1. Cu2Te2S [C2/m], on the lattice of Ag2Te2S: LDA (remark: doubtful: a control may not isolate what it is meant to, or may not be quite as described) density of states within about 0.2 eV of the Fermi level 0.506 states/eV per atom
2. Al3PtWTi [Amm2], -1% uniaxial strain along [010]: AM05 density of states within about 0.2 eV of the Fermi level 0.335 states/eV per atom